Computed values

formula & space group & system & theory & remark & result \\
\hline
splitting of chemisorbed AlCl3F into adsorbed AlCl3 and a fluorine adatom on Al-terminated RuAl(100) & - & - & rev-vdW-DF2 & this method puts whole depositions too far uphill & reaction energy (each species adsorbed separately) 0.38 eV \\
amorphous InGaZnO4 quenched at 270 K/ps & - & O atom (bonded to 1 In, 1 Ga and 2 Zn; to 1 In, 1 Ga and 1 Zn without the defect; 3.40 Å from the defect) at interstitial H (charge +1; as a hydroxyl; nearest metals In at 2.7 Å, Zn at 2.8 Å, In at 2.8 Å, In at 3.1 Å and In at 3.1 Å) & HSE06 on r²SCAN geometries & such values missed their lab check; a learned potential made the glass; includes a lasting rearrangement of the glass & quadrupole coupling C_Q of ¹⁷O 3.54 MHz \\
gaseous HfBr4 & - & 10 Pa in 100 Pa of N2 & unimolecular rate theory on ωB97M(2)//PBE0-D3(BJ) & the same calculation in ωB97M-V missed its lab check on main-group rates & log10 of an upper bound on the total one-step unimolecular decomposition rate in s⁻¹ (100 °C) -43.7; log10 of an upper bound on the total one-step unimolecular decomposition rate in s⁻¹ (200 °C) -30.9; log10 of an upper bound on the total one-step unimolecular decomposition rate in s⁻¹ (300 °C) -22.7; log10 of an upper bound on the total one-step unimolecular decomposition rate in s⁻¹ (400 °C) -17.1 \\
single missing O atom in a stack of amorphous Al2O3 between two Pt(111) electrodes & - & 2.2 Å from the electrode's outer plane at interface 2, at a site bonded to 2 Al + 1 Pt, 9.9×10¹³ per cm² & HSE06 & one site in one model; another form of the defect shifts it differently; run without spin; only its sign was checked against measurements & shift of the electron barrier (positive if the effective work function rises) -0.53 eV \\
the reaction NH* + O* → OH* + N* on Si-terminated NiSi2(111) & - & - & rev-vdW-DF2 & this method missed its lab check; a lower minimum lies just before the saddle; the top lies below the separated reactants or products & activation barrier from the separately adsorbed reactants -0.11 eV \\
beta-Si3N4 & P63/m & iridium interstitial, charge -1, atom: Ir with 4 N at 2.15 to 2.78 Å and 4 Si at 2.29 to 2.72 Å, part of the defect & r2SCAN & - & Bader charge of Ir (ground state) -0.82 e \\
gas-phase reaction SiMe2Cl2 → SiMeCl2 + Me & - & - & a collision-limit estimate on ωB97M(2)//PBE0-D3(BJ) & not checked against measurements & log10 of an upper bound on the high-pressure rate constant in s⁻¹ (200 °C) -25.0; log10 of an upper bound on the high-pressure rate constant in s⁻¹ (300 °C) -17.4; log10 of an upper bound on the high-pressure rate constant in s⁻¹ (400 °C) -12.0 \\
OH-terminated α-cristobalite SiO2(101), 4.9 single SiOH/nm² & - & reaction O-H* + SiHCl3 → O-SiHCl2* + HCl (first ligand exchange), 1.63 nm² cell & ωB97M-V//r²SCAN+rVV10 with a CCSD(T) cluster correction & r2SCAN+rVV10 missed its lab check on barriers & activation barrier (from the adsorbed state) 0.86 eV; transition-state energy (relative to the separated reactants) 0.41 eV; reverse barrier (from the adsorbed products) 1.24 eV; overall barrier (largest rise from any state to a later one, desorption included) 0.86 eV \\
c-Si & - & substitutional zirconium atom, neutral, Zr relaxed off the site & r²SCAN + T-matrix and Boltzmann transport & this method missed its lab check & lattice thermal conductivity at 300 K (1e17 defects/cm³) 164 W/(m K); lattice thermal conductivity at 300 K (1e18 defects/cm³) 157 W/(m K); lattice thermal conductivity at 300 K (1e19 defects/cm³) 123 W/(m K); lattice thermal conductivity at 300 K (1e20 defects/cm³) 62.0 W/(m K) \\
the aqueous cleavage of the Si-N bond of SiH2(NH2)-NHSiH3 (a cluster model of hydrogen-rich nitride or polysilazane) by water & - & 3 further explicit waters, in pure water, associative path & ωB97M-V/SMD//B3LYP-D4 & this method missed its lab check; in ωB97M-V/SMD it lies below a neighboring minimum, so is no barrier from that side & Gibbs energy of the third transition state relative to the separated reactants (H transfer, 25 °C) 21.0 kJ/mol \\
wurtzite ZnO with Be on 25% of the cation sites & - & (0001) film at +1% biaxial strain, one quasi-random Zn36Be12O48 cell & LDA & not checked against measurements & electromechanical coupling kt² 7.4 % \\
pristine NiAl(110) & - & surface Ni atom (bonded to H, 6 Al and 4 Ni; 0.2 Å below the adsorbate-free surface's top heavy atom; one of 2 alike) beside reacted HI (split into I (on Al and Ni) and H (on Ni)), coverage 1.08 per nm² & PBEsol ΔSCF on r²SCAN+rVV10 geometries & its lab check passed, but had no case like this; other products may be lower & core-level Ni 2p3/2 binding energy (from the Fermi level, calibrated to one measured line) 852.78 eV; core-level Ni 2p3/2 binding-energy shift (relative to the substrate's own line) -0.09 eV \\